DFT results

DFT-r2SCAN predicts that BAs:Si (F-43m, N_Si = 5.7×10²⁰ cm⁻³, 1.56% of B sites) (periodic array of neutral dopants, at the undoped r2SCAN lattice, no spin-orbit coupling) (remark: the same calculation in HSE06 missed its lab check) has a Fermi level position with respect to the valence band edge (EF − Ev) of 1.513 eV, an electron optical effective mass of 0.334 m_0 and an intraband plasma frequency of 1.53 eV.

HSE06 on r2SCAN geometries predicts that an O atom (neighbours Ga at 1.85 Å (which has 4 O), Ga at 1.88 Å (5 O), Ga at 1.93 Å (4 O); 2.61 Å from the defect) at an O vacancy (charge 0; the missing O was bonded to 2 Ga and 1 Zn; nearest metals Ga at 1.4 Å, Zn at 1.7 Å, Ga at 1.8 Å, Zn at 3.3 Å and Ga at 3.5 Å) in amorphous GaZnO_x (Ga/Zn = 2/1) (remark: such values missed their lab check; a learned potential made the glass) has a ¹⁷O quadrupolar coupling constant C_Q of 5.16 MHz and an electric field gradient asymmetry parameter of 0.32.

rev-vdW-DF2 predicts that the reaction CHCHCC* → CCHCC* + H* on Al/Ru-terminated RuAl(110) (remark: this method missed its lab check) has an activation energy (Ea) relative to the adsorbed reactant state of 0.75 eV.

r2SCAN+rVV10//rev-vdW-DF2 gives the reaction of adsorbed Al(CH₃)₂Cl with adsorbed ZrF₄ to adsorbed Al(CH₃)₂ClF and adsorbed ZrF₃ on Al-terminated D0₂₃-ZrAl₃(110) (remark: the same calculation in rev-vdW-DF2 missed its lab check; only an estimate, as no saddle converged; further bonds break past the saddle) a transition-state energy relative to the separately adsorbed reactants of 1.47 eV.

HSE06 on r2SCAN geometries gives a Ga atom (bonded to 4 O; 3.32 Å from the defect) at interstitial H (charge -1; as a hydroxyl; nearest metals Ga at 2.4 Å, Ga at 2.5 Å, Ga at 2.5 Å, Ga at 2.7 Å and Ga at 2.8 Å) in amorphous InGaO_x (In/Ga = 1/5) (remark: such values missed their lab check; a learned potential made the glass; metals trap two of the electrons, and in HSE06 such forms are almost never as stable as charge +1; the sign means little, as η is near 1) a quadrupole interaction constant C_Q of the ⁷¹Ga nucleus of 14.0 MHz.

r2SCAN+rVV10 predicts that a w-ZnO(0001) capacitor (Ag(111) electrodes, shorted, V = 0) (8 cation planes thick, fcc Ag strained to fit the film, abrupt single-domain model, planes counted from the interface that the polarization points away from) (remark: not checked against measurements) has a layer-resolved out-of-plane cation–anion polar shift (cation layer 1) of 0.63 angstrom, a layer-resolved out-of-plane cation–anion polar shift (cation layer 2) of 0.62 angstrom, a layer-resolved out-of-plane cation–anion polar shift (cation layer 3) of 0.62 angstrom, a layer-resolved out-of-plane cation–anion polar shift (cation layer 4) of 0.62 angstrom, a layer-resolved out-of-plane cation–anion polar shift (cation layer 5) of 0.62 angstrom and a layer-resolved out-of-plane cation–anion polar shift (cation layer 6) of 0.62 angstrom.

LAK on r2SCAN geometries gives an O atom (bonded to 2 In and 1 Ga; 3.92 Å from the defect) at an O vacancy (charge +2; the missing O was bonded to 1 In and 2 Ga; nearest metals Ga at 1.9 Å, Ga at 2.1 Å, In at 2.4 Å, In at 3.4 Å and In at 3.6 Å) in amorphous InGaO_x (In/Ga = 1/1) (remark: such values missed their lab check; a learned potential made the glass) a ¹⁷O quadrupolar coupling constant C_Q of 5.15 MHz.

r2SCAN+rVV10 gives one H2O molecule in amorphous As₂Se₃ network (at one cell's bottleneck, centred 2.18 Å from the nearest atom of the undisturbed glass, closest contact H to Se 2.28 Å, at the transition state) (remark: a learned potential made the glass) a guest harm. vib. freq. (7th highest, glass fixed) of 220 cm-1 and a guest harm. vib. freq. (8th highest, glass fixed) of 170 cm-1.

DFT-r2SCAN gives an extra Sr atom in organosilicate glass (SiCOH) with one methyl group to three Si (charge +2, mean over cells' lowest sites) (remark: this method missed its lab check; the glass is a bond-switching model) a first-neighbour distance of the Sr atom of 2.55 angstrom.

r2SCAN+rVV10 predicts that an unsupported ultrathin film of rutile-phase SnO₂ (P42/mnm) consisting of 4 cation planes parallel to (110) (2×1 cell, with 2 HF taken up on each face per 43 Å² cell) (remark: not checked against measurements) has a σ_surf along the 6.40 Å cell vector (tension-positive convention) of 0.36 N/m, a surface stress ⊥ 6.40 Å cell edge (+ tensile, − compressive) of 1.77 N/m and an abs. shear surface stress (along the 6.40 Å cell axis) of 0.00 N/m.

DFT-r2SCAN predicts that a Ga atom (bonded to 4 O; 2.64 Å from the defect) at an O vacancy holding two H (charge +2; as one H on metal and a hydroxyl; the missing O was bonded to 2 In and 2 Ga; nearest metals Ga at 1.7 Å, In at 2.3 Å, In at 2.4 Å, Ga at 2.6 Å and In at 3.5 Å) in amorphous indium gallium zinc oxide with an atomic ratio of In:Ga:Zn = 3:2:1 (remark: not checked against measurements; a learned potential made the glass; without the cell's charged background, about 0.2 eV higher per unit of positive charge; with the core hole its sign may differ) has a Ga 1s BE shift (initial state only) vs. mean Ga BE of the defect-free film of 0.71 eV and an initial-state Ga 1s core-level binding energy shift relative to the same atom in the defect-free structure of 0.59 eV.

DFT-r2SCAN predicts that Ti on Mo's site in Mo3Al (Pm-3n) (remark: not checked against measurements) has a solution energy of Ti relative to bulk Ti and bulk Mo of -0.42 eV.

ωB97X-D3(BJ) gives the gas-phase ligand exchange Ti(N(CH3)2)2Cl2 + Si2H6 → TiH(N(CH3)2)2Cl + SiH3SiH2Cl an entropy of reaction at 298 K and 1 bar of 17.6 J/(mol K) and a ΣZPE(products) − ΣZPE(reactants) of -1.7 kJ mol⁻¹.

DFT-r2SCAN predicts that the substitutional-interstitial Ti-O pair (Ti on the Ru site) in Ru (#194) (96-site supercell) (remark: not checked against measurements) has an Eb of the most stable configuration found (Eb > 0 for attraction) of 1.051 eV.

BEEF-vdW on rev-vdW-DF2 geometries gives an ordered monolayer of the carboxylic acid C13H26O2 (R-COOH → RCOO* + ½ H2, R = dodecyl) on (111) face of bare platinum (4.28 molecules per nm², 2 per cell) (remark: not checked against measurements) a ΔE_rxn per molecule (vs uncoated surface + gas, negative if favourable) of -0.69 eV and a substrate workfunction (WF) before SAM deposition of 5.92 eV.

LAK on r2SCAN geometries gives an O atom (bonded to 1 In, 1 Ga and 2 Zn at 1.96 to 2.13 Å) in amorphous indium gallium zinc oxide with an atomic ratio of In:Ga:Zn = 1:3:6 (defect-free, quenched sample 5) (remark: such values missed their lab check; a learned potential made the glass) a ¹⁷O quadrupolar coupling constant C_Q of 2.00 MHz.